Simulation summary

Ac6P5RbTe2 (No. 166) by HSE06 → calculated band gap 0.63 eV
NaLi4CuAs2 (R3m) by HSE06 → calculated band gap 1.49 eV
MoO5V (No. 85) by r2SCAN+U → net magnetic moment 0.00 μB/atom
ClLaS(001) slab (No. 129) by r2SCAN → surface energy 0.44 J/m2
As2Ca15Mg6S12Sb4 (No. 12), V_S[0] center by r2SCAN+rVV10 → change of the net moment by a vacancy 0.00 μB
Li6MgZnP (P3m1), (10-10) surface by r2SCAN → surface energy 0.59 J/m2
F3O3TcZn (No. 4) by r2SCAN+rVV10 → density 4.52 g/cm³, energy above competing phases 13 meV/atom, cohesive energy 4.42 eV/atom
S3Se (No. 4) by r2SCAN+rVV10 → formation energy 0.05 eV/atom
BN3Ni2Sr2 (No. 123) by r2SCAN (remark: the magnetic order is undecided) → largest atomic moment 0.56 μB, magnetisation 0.12 T, size of the spin polarisation at Fermi level 38 %, lead of parallel spins over the best other order 0.0 meV per magnetic atom
NaCl-type STh(100) slab by r2SCAN+rVV10 → surface energy 1.17 J/m2
CaAlSnN3 (Cc) by HSE06 → volume 14.0 Å³/atom
Nb6Si2O11 (R-3m) by r2SCAN → shear modulus 74 GPa, Young's modulus 190 GPa
Al5Ge2Ir8K2Mg (No. 139) by r2SCAN+rVV10 → bulk modulus 57 GPa
Hf6Ag2Hg4N3 (C2/m), (001) surface by r2SCAN → surface energy 1.04 J/m2
As2Ca2O7 (No. 227) by HSE06 → density 4.86 g/cm³, energy above competing phases 242 meV/atom
CoNi4Sb4Te (No. 63) by r2SCAN → formation energy -0.18 eV/atom